Computed values

[binary-encounter-Bethe (BEB) theory on Hartree-Fock orbitals with an ωB97M-V threshold] gaseous In(AsH3), name: (arsine)indium (remark: not checked against measurements): total electron-impact ionization cross section Q_ion(50 eV) = 10.9 Å², total electron-impact ionization cross section Q_ion(70 eV) = 10.6 Å², total electron-impact ionization cross section Q_ion(100 eV) = 9.73 Å², total electron-impact ionization cross section Q_ion(200 eV) = 7.29 Å², total electron-impact ionization cross section Q_ion(500 eV) = 4.20 Å², total electron-impact ionization cross section Q_ion(1000 eV) = 2.55 Å²
[binary-encounter-Bethe (BEB) theory on Hartree-Fock orbitals with an ωB97M-V threshold] gaseous Nb(NtBu)H2, name: (tert-butylimido)dihydridoniobium (remark: not checked against measurements; Hartree-Fock's electronic state may differ from DFT's): total electron-impact ionization cross section Q_ion(50 eV) = 17.7 Å², total electron-impact ionization cross section Q_ion(70 eV) = 18.6 Å², total electron-impact ionization cross section Q_ion(100 eV) = 18.0 Å², total electron-impact ionization cross section Q_ion(200 eV) = 14.2 Å², total electron-impact ionization cross section Q_ion(500 eV) = 8.27 Å², total electron-impact ionization cross section Q_ion(1000 eV) = 5.00 Å²
[binary-encounter-Bethe (BEB) theory on Hartree-Fock orbitals with an ωB97M-V threshold] gaseous Sb(SH), name: (sulfanyl)antimony (remark: not checked against measurements): total electron-impact ionization cross section Q_ion(50 eV) = 9.16 Å², total electron-impact ionization cross section Q_ion(70 eV) = 8.93 Å², total electron-impact ionization cross section Q_ion(100 eV) = 8.10 Å², total electron-impact ionization cross section Q_ion(200 eV) = 5.81 Å², total electron-impact ionization cross section Q_ion(500 eV) = 3.16 Å², total electron-impact ionization cross section Q_ion(1000 eV) = 1.85 Å²
[binary-encounter-Bethe (BEB) theory on Hartree-Fock orbitals with an ωB97M-V threshold] gaseous GeMe(OMe)2, name: dimethoxo(methyl)germanium (remark: not checked against measurements): total electron-impact ionization cross section Q_ion(50 eV) = 13.3 Å², total electron-impact ionization cross section Q_ion(70 eV) = 14.3 Å², total electron-impact ionization cross section Q_ion(100 eV) = 14.2 Å², total electron-impact ionization cross section Q_ion(200 eV) = 11.5 Å², total electron-impact ionization cross section Q_ion(500 eV) = 6.84 Å², total electron-impact ionization cross section Q_ion(1000 eV) = 4.17 Å²
[binary-encounter-Bethe (BEB) theory on Hartree-Fock orbitals with an ωB97M-V threshold] gaseous Au(PF3), name: (trifluorophosphine)gold (remark: not checked against measurements; Hartree-Fock's electronic state may differ from DFT's): total electron-impact ionization cross section Q_ion(50 eV) = 9.20 Å², total electron-impact ionization cross section Q_ion(70 eV) = 10.2 Å², total electron-impact ionization cross section Q_ion(100 eV) = 10.5 Å², total electron-impact ionization cross section Q_ion(200 eV) = 9.11 Å², total electron-impact ionization cross section Q_ion(500 eV) = 5.82 Å², total electron-impact ionization cross section Q_ion(1000 eV) = 3.66 Å²
[binary-encounter-Bethe (BEB) theory on Hartree-Fock orbitals with an ωB97M-V threshold] gaseous Ir(C4H6), name: (butadiene)iridium (remark: not checked against measurements; Hartree-Fock's electronic state may differ from DFT's): total electron-impact ionization cross section Q_ion(50 eV) = 15.5 Å², total electron-impact ionization cross section Q_ion(70 eV) = 16.1 Å², total electron-impact ionization cross section Q_ion(100 eV) = 15.6 Å², total electron-impact ionization cross section Q_ion(200 eV) = 12.3 Å², total electron-impact ionization cross section Q_ion(500 eV) = 7.25 Å², total electron-impact ionization cross section Q_ion(1000 eV) = 4.40 Å²
[binary-encounter-Bethe (BEB) theory on Hartree-Fock orbitals with an ωB97M-V threshold] gaseous Ta(NMe2)4, name: tetrakis(dimethylamido)tantalum (remark: not checked against measurements; Hartree-Fock's electronic state may differ from DFT's): total electron-impact ionization cross section Q_ion(50 eV) = 34.1 Å², total electron-impact ionization cross section Q_ion(70 eV) = 36.3 Å², total electron-impact ionization cross section Q_ion(100 eV) = 35.4 Å², total electron-impact ionization cross section Q_ion(200 eV) = 28.2 Å², total electron-impact ionization cross section Q_ion(500 eV) = 16.6 Å², total electron-impact ionization cross section Q_ion(1000 eV) = 10.1 Å²
[binary-encounter-Bethe (BEB) theory on Hartree-Fock orbitals with an ωB97M-V threshold] gaseous MoCp2(NH2)2, name: diamidobis(cyclopentadienyl)molybdenum (remark: not checked against measurements; Hartree-Fock's electronic state may differ from DFT's): total electron-impact ionization cross section Q_ion(50 eV) = 31.3 Å², total electron-impact ionization cross section Q_ion(70 eV) = 33.0 Å², total electron-impact ionization cross section Q_ion(100 eV) = 32.0 Å², total electron-impact ionization cross section Q_ion(200 eV) = 25.4 Å², total electron-impact ionization cross section Q_ion(500 eV) = 14.9 Å², total electron-impact ionization cross section Q_ion(1000 eV) = 9.04 Å²
[binary-encounter-Bethe (BEB) theory on Hartree-Fock orbitals with an ωB97M-V threshold] gaseous Ir(C5Me5)(C2H4), name: (ethylene)(pentamethylcyclopentadienyl)iridium (remark: not checked against measurements; Hartree-Fock's electronic state may differ from DFT's): total electron-impact ionization cross section Q_ion(50 eV) = 33.7 Å², total electron-impact ionization cross section Q_ion(70 eV) = 35.5 Å², total electron-impact ionization cross section Q_ion(100 eV) = 34.5 Å², total electron-impact ionization cross section Q_ion(200 eV) = 27.4 Å², total electron-impact ionization cross section Q_ion(500 eV) = 16.0 Å², total electron-impact ionization cross section Q_ion(1000 eV) = 9.72 Å²
[binary-encounter-Bethe (BEB) theory on Hartree-Fock orbitals with an ωB97M-V threshold] gaseous Ge(NH2)3, name: triamidogermanium (remark: not checked against measurements): total electron-impact ionization cross section Q_ion(50 eV) = 10.4 Å², total electron-impact ionization cross section Q_ion(70 eV) = 11.0 Å², total electron-impact ionization cross section Q_ion(100 eV) = 10.7 Å², total electron-impact ionization cross section Q_ion(200 eV) = 8.50 Å², total electron-impact ionization cross section Q_ion(500 eV) = 4.98 Å², total electron-impact ionization cross section Q_ion(1000 eV) = 3.02 Å²
[binary-encounter-Bethe (BEB) theory on Hartree-Fock orbitals with an ωB97M-V threshold] gaseous Si(nPr), name: propylsilicon (remark: not checked against measurements): total electron-impact ionization cross section Q_ion(50 eV) = 12.0 Å², total electron-impact ionization cross section Q_ion(70 eV) = 12.3 Å², total electron-impact ionization cross section Q_ion(100 eV) = 11.6 Å², total electron-impact ionization cross section Q_ion(200 eV) = 8.77 Å², total electron-impact ionization cross section Q_ion(500 eV) = 4.98 Å², total electron-impact ionization cross section Q_ion(1000 eV) = 2.98 Å²
[binary-encounter-Bethe (BEB) theory on Hartree-Fock orbitals with an ωB97M-V threshold] gaseous InEt2, name: diethylindium (remark: not checked against measurements): total electron-impact ionization cross section Q_ion(50 eV) = 15.2 Å², total electron-impact ionization cross section Q_ion(70 eV) = 16.0 Å², total electron-impact ionization cross section Q_ion(100 eV) = 15.4 Å², total electron-impact ionization cross section Q_ion(200 eV) = 12.2 Å², total electron-impact ionization cross section Q_ion(500 eV) = 7.26 Å², total electron-impact ionization cross section Q_ion(1000 eV) = 4.43 Å²
[binary-encounter-Bethe (BEB) theory on Hartree-Fock orbitals with an ωB97M-V threshold] gaseous CH2Ph, name: benzyl radical (remark: not checked against measurements): total electron-impact ionization cross section Q_ion(50 eV) = 14.0 Å², total electron-impact ionization cross section Q_ion(70 eV) = 14.9 Å², total electron-impact ionization cross section Q_ion(100 eV) = 14.5 Å², total electron-impact ionization cross section Q_ion(200 eV) = 11.5 Å², total electron-impact ionization cross section Q_ion(500 eV) = 6.72 Å², total electron-impact ionization cross section Q_ion(1000 eV) = 4.08 Å²
[binary-encounter-Bethe (BEB) theory on Hartree-Fock orbitals with an ωB97M-V threshold] gaseous PdCp(OH), name: (cyclopentadienyl)(hydroxo)palladium (remark: not checked against measurements; Hartree-Fock's electronic state may differ from DFT's; a ground state's spin is unsure): total electron-impact ionization cross section Q_ion(50 eV) = 15.6 Å², total electron-impact ionization cross section Q_ion(70 eV) = 16.9 Å², total electron-impact ionization cross section Q_ion(100 eV) = 16.8 Å², total electron-impact ionization cross section Q_ion(200 eV) = 13.8 Å², total electron-impact ionization cross section Q_ion(500 eV) = 8.38 Å², total electron-impact ionization cross section Q_ion(1000 eV) = 5.15 Å²
[binary-encounter-Bethe (BEB) theory on Hartree-Fock orbitals with an ωB97M-V threshold] gaseous HfCp(NMe2), name: (cyclopentadienyl)(dimethylamido)hafnium (remark: not checked against measurements; Hartree-Fock's electronic state may differ from DFT's; spin-contaminated): total electron-impact ionization cross section Q_ion(50 eV) = 23.6 Å², total electron-impact ionization cross section Q_ion(70 eV) = 24.5 Å², total electron-impact ionization cross section Q_ion(100 eV) = 23.5 Å², total electron-impact ionization cross section Q_ion(200 eV) = 18.3 Å², total electron-impact ionization cross section Q_ion(500 eV) = 10.6 Å², total electron-impact ionization cross section Q_ion(1000 eV) = 6.43 Å²
[binary-encounter-Bethe (BEB) theory on Hartree-Fock orbitals with an ωB97M-V threshold] gaseous SnMe2(OH), name: hydroxodimethyltin (remark: not checked against measurements): total electron-impact ionization cross section Q_ion(50 eV) = 11.1 Å², total electron-impact ionization cross section Q_ion(70 eV) = 11.6 Å², total electron-impact ionization cross section Q_ion(100 eV) = 11.2 Å², total electron-impact ionization cross section Q_ion(200 eV) = 8.76 Å², total electron-impact ionization cross section Q_ion(500 eV) = 5.09 Å², total electron-impact ionization cross section Q_ion(1000 eV) = 3.07 Å²